According to r2SCAN+rVV10, a free-standing (101) film of 3 cation layers cut from non-polar orthorhombic (Pbcn) Hf0.5Zr0.5O2 (indexed on a 4.9 × 5.7 × 5.2 Å cell, Hf and Zr in alternate planes, bare) (remark: not checked against measurements; the film left that phase as it relaxed, and what it became depends on the search) has a mean M–(μ_2-O) bond distance on the face with the lower vacuum energy level of 1.98 angstrom and an average Bader charge QB of oxygen with 2 neighbouring cations at the face where the vacuum level is lower of -1.26 e.
At the r2SCAN+rVV10 level, a free-standing (111) film of 5 cation layers cut from polar orthorhombic (Pca21) HfO2 (polar axis c, at -1.5% biaxial strain, with 1 × (OH⁻ added on the positive face and H⁺ added on the negative face) per 44 Å² cell) (remark: not checked against measurements) shows a mean bond distance from O to its 2 nearest-neighbor cations at the surface the polarization points toward of 2.02 angstrom, an average Bader charge on O atoms bonded to 2 cations at the positively polarized surface of -1.29 e, a mean bond distance from O to its 3 nearest-neighbor cations at the surface the polarization points toward of 2.14 angstrom, an average Bader charge on O atoms bonded to 3 cations at the positively polarized surface of -1.32 e, a mean bond distance from O to its 4 nearest-neighbor cations at the surface the polarization points toward of 2.16 angstrom and an average Bader charge on O atoms bonded to 4 cations at the positively polarized surface of -1.34 e.